Calculated properties

rev-vdW-DF2//r2SCAN+rVV10 predicts that the reaction SiH2(g) + H* → SiH3* (insertion in a surface bond) at a surface Si atom on H-covered Si₀.₅Ge₀.₅(001)-2×1, coherently strained to Si (−2.0% in-plane strain) (surface cell area 2.36 nm²) (remark: not checked against measurements; a structure isn't fully relaxed; one random arrangement of the alloy) has a reaction energy (from the separated reactants to the product) of -2.76 eV.

optB88-vdW//r2SCAN+rVV10 gives the reaction Ru(PhEt)(Et-chd) → Ru(PhEt)* + Et-chd (Ru(PhEt)(Et-chd) = (1-ethyl-1,4-cyclohexadiene)(ethylbenzene)ruthenium) at a full inhibitor layer of bis(dimethylamino)dimethylsilane (bound by SiMe2(NMe2)2 + H* → SiC4H12N* + C2H7N; 0.7 per nm²) on model SiOCH: methylated a-SiO₂, 2.8 Si-CH₃ nm⁻², 1.4 OH nm⁻² (1.45 nm² surface unit cell) (remark: not checked against measurements; a spectator ligand has slipped on or left its metal; one patch of a glass that a learned potential made; the slab may have a lower form) a reaction energy (from the separated reactants to the separated products) of 3.09 eV.

RPBE//rev-vdW-DF2 predicts that the reaction TiCpCl2* → TiCl2* + (Cp)* on Si-terminated C49-TiSi2(021) (axes a < c < b) (remark: this method puts whole depositions too far uphill; the surface itself rearranges) has a reaction energy (each species adsorbed separately) of 1.03 eV.

rev-vdW-DF2 predicts that the reaction cyclo[CCCCHCH]* → CCHCHCC* on Al-terminated RuAl(100) (remark: not checked against measurements) has a reaction energy (each species adsorbed separately) of 0.52 eV.

optB88-vdW//rev-vdW-DF2 predicts that the reaction C2H2* → CHC* + H* on Si-terminated MnP-type RhSi(011) (axes b < a < c) (remark: not checked against measurements) has a reaction energy (each species adsorbed separately) of 0.74 eV.

rev-vdW-DF2 gives NH₃* + F* → NH₂* + HF* on Cu(111) (remark: not checked against measurements) a reaction energy (each species adsorbed separately) of 0.78 eV.

rev-vdW-DF2//r2SCAN+rVV10 predicts that the reaction EtOH → OEt* + H* (by O-H scission; EtOH = ethanol) on Cu₂O(100) surface bearing 5.6 bridging OH groups per nm², representing the native oxide of copper (1.43 nm² surface unit cell) (remark: not checked against measurements) has a reaction energy (from the separated reactants to the adsorbed products, with the surface annealed) of -0.68 eV.

HSE06-D3(BJ)//r2SCAN+rVV10 gives the reaction Mo(CO)6 → Mo(CO)5* + CO on a-WO₃ surface (4.1 OH nm⁻²) representing the native oxide of tungsten (1.46 nm² surface unit cell) (remark: not checked against measurements; one patch of a glass that a learned potential made) a reaction energy (from the separated reactants to the adsorbed products) of 0.26 eV, a reaction energy (from the separated reactants to the separated products) of 0.40 eV and a desorption energy of the gaseous product of 0.14 eV.